First-principles data

[DFT (r2SCAN)] monoclinic Mg8Ir2Cu (C2/m, No. 12): unscreened intraband plasma energy = 4.73 eV, smallest eigenvalue of the unscreened plasma frequency tensor = 4.31 eV, lowest plasmon energy = 13.35 eV, plasmonic figure of merit −ε′/ε″ at 633 nm = 0.38, solar energy absorption of an opaque layer = 33 %, daylight transmittance of a 10 nm film = 24 %
[DFT (r2SCAN)] orthorhombic ordered Hf0.5Zr0.5Si (Pmn2_1, No. 31): Vzz(Hf) = -3.51 ×10²¹ V/m², Hf-site field-gradient asymmetry parameter = 0.66, magnitude of the Hf quadrupole coupling constant = 286 MHz, highest NQR transition frequency for Hf = 58.5 MHz, Vzz(Zr) = -1.71 ×10²¹ V/m², Zr-site field-gradient asymmetry parameter = 0.31
[DFT (r2SCAN)] orthorhombic NbSb (Cmcm, No. 63): intensity reflection coefficient at 450 nm = 47 %, intensity reflection coefficient at 550 nm = 51 %, intensity reflection coefficient at 633 nm = 52 %, intensity reflection coefficient at 650 nm = 52 %
[DFT (r2SCAN)] orthorhombic Sc3Ga4 (Immm, No. 71): heat of formation = -0.64 eV/atom
[r2SCAN+rVV10] trigonal ordered MnTe0.5Se1.5 (P-3m1, No. 164): heat of formation = -0.61 eV/atom
[r2SCAN+U] Sr6FeRu2O12 (C2/m): d ln μ/d ln V of the magnetic moment μ = 0.04, K = 132 GPa
[r2SCAN+U] TiO (Pm): net spin moment = 0.00 μB per atom
[r2SCAN+U+rVV10] tetragonal Rb3MnCl5 (I4/mcm, No. 140): theoretical minimum direct band gap = 4.93 eV